Ge₂HgS₂Te in P-3m1, at 4.5 GPa | PET-MAD-S 1.6 (machine-learned potential) | cell volume per atom: 21.0 Å^3/atom
MgCd2SSe2 in Imm2 | HSE | cell volume per atom: 26.8 Å^3/atom
Fe₄As₃PSe₄ in P-1, P-1 order with 50% unlike pairs | HSE | cell volume per atom: 15.1 Å^3/atom
CsBiCl₆ in R-3m | BEEF-vdW | cell volume per atom: 37.5 Å^3/atom